Computed values

| Formula | Space group | System | Method | Result |
|---|---|---|---|---|
| Au8Cu4Bi | C2/m | neutral Au vacancy (site 1 of 4), 26-atom cell | r2SCAN meta-GGA | mean radial displacement of the defect's first coordination shell (positive outward) -0.066 Å; max. displacement of host atoms 0.652 Å |
| γ-TiAl | P4/mmm | Cu substituting for Al, 1 in 16 | r²SCAN+rVV10 | energy of substitution 0.9 eV |
| intermetallic AuCu3Sn4 | P-3m1 | - | r2SCAN meta-GGA | lattice parameter a 4.197 Å; lattice parameter c 10.31 Å; volumetric mass density 9.110 g cm⁻³; average nearest-neighbor distance ⟨dNN⟩ 2.620 Å; separation of the closest pair of atoms 2.483 Å |
| Ga3In3N5As | Cm | O_N center (site 4 of 5), 1 in 15 | r2SCAN meta-GGA | lattice parameter a 13.37 Å; unit-cell parameter b 3.369 Å; lattice parameter c 8.316 Å; average bond length at the dopant site (4 nearest neighbors) 2.303 Å; relative change in mean atomic volume -0.119 % |
| intermetallic Hf2Zr3Rh3 | Immm | (010) surface plane, 11.7 Å film | r2SCAN meta-GGA | E_vac − EF 4.0 eV |
| intermetallic ScAgGa | P31m | neutral H_i center, 27-atom cell | r2SCAN meta-GGA | average DOS within approximately ±0.4 eV of the Fermi level 0.432 states/eV per atom |
| RhPoBr | C2/m | 2D slab, 1 layer | HSE12 | computed minimum direct band gap 2.581 eV |
| intermetallic W5MoIr5Cu | Pm | neutral Ir_W center (site 3 of 5), 24-atom cell | r2SCAN meta-GGA | mean radial displacement of the defect's first coordination shell (positive outward) -0.006 Å; max. displacement of host atoms 0.043 Å |
| intermetallic FeCo3Ni4 | R3m | (11-20) surface plane, 6.1 Å film | r2SCAN meta-GGA | E_vac − EF 4.3 eV |
| copper tin gallium oxide (CuSn2GaO4) | C2/m | - | mBEEF | hole eff. mass (directional harmonic avg.) 1.071 mₑ |
| Cu4Ca2GeAs3 | P-4m2 | - | GGA-PBEsol | average DOS within approximately ±0.4 eV of the Fermi level 0.273 states/eV per atom |
| CuTiO3 | P-1 | - | HSE12s | computed largest spacing between adjacent energy levels near the Fermi level 4.569 eV; computed E_LUMO − E_HOMO 4.569 eV; maximum local spin moment 0.824 Bohr magnetons |
| La2AsSe | I41/amd | - | r²SCAN+SOC | average DOS within approximately ±0.2 eV of the Fermi level 0.397 states/eV per atom |
| Zr2PdNi2 | - | (100) film, about 10 Å thick (on the ordered crystal's own axes), with Au for the outermost Ni | HSE06 hybrid DFT | E_vac − EF 3.7 eV |
| In3Se4 | - | Pb substituting for In (6-fold site) in a sheet, 1 in 12 | HSE06 hybrid DFT | average DOS within approximately ±0.4 eV of the Fermi level 0.158 states/eV per atom |
| intermetallic Co5Cu2 | C2/m | - | v2-sregTM | net spin moment 1.2 μB/atom |